{"formula": "cesium lithium neptunium selenide (Cs₃LiNp₃Se₈)", "sg": "R3̄m, no. 166", "case": "237Np Mössbauer spectrum", "xc": "r2SCAN+rVV10", "isomeric shift of Np referred to NpAl₂ [mm/s]": 0.00}
{"formula": "lithium indium neptunium bromide (LiInNpBr₆)", "sg": "P3̄1c, no. 163", "case": "237Np Mössbauer spectrum", "xc": "r2SCAN", "isomeric shift of Np referred to NpAl₂ [mm/s]": -1}
{"formula": "cerium uranium neptunium nitride (Ce₂UNpN₆)", "sg": "P2₁/c, no. 14", "case": "237Np Mössbauer spectrum", "xc": "r2SCAN", "isomeric shift of Np referred to NpAl₂ [mm/s]": -50}
{"formula": "NpOAt", "sg": "P4/nmm", "case": "237Np Mössbauer spectrum", "xc": "r2SCAN+rVV10", "isomeric shift of Np referred to NpAl₂ [mm/s]": 26}
{"formula": "sodium neptunium tantalum oxide (NaNpTaO₆)", "sg": "P3̄1c, no. 163", "case": "237Np Mössbauer spectrum", "xc": "r2SCAN", "isomeric shift of Np referred to NpAl₂ [mm/s]": -58}
{"formula": "Cs3Rb2NpO6", "sg": "C2/m", "case": "237Np Mössbauer spectrum", "xc": "r2SCAN", "isomeric shift of Np referred to NpAl₂ [mm/s]": -80, "Np quadrupole interaction eQV_zz [mm/s]": -11.91, "electric field gradient Vzz at Np [×10²¹ V/m²]": -6.09, "η of the EFG at Np": 0.39}
{"formula": "cadmium neptunium iodide (CdNpI₆)", "sg": "P3̄1m, no. 162", "case": "237Np Mössbauer spectrum", "xc": "r2SCAN+rVV10", "isomeric shift of Np referred to NpAl₂ [mm/s]": 2}
{"formula": "Rb2BaNpSe4", "sg": "P2/m", "case": "237Np Mössbauer spectrum", "xc": "r2SCAN+rVV10", "isomeric shift of Np referred to NpAl₂ [mm/s]": 2}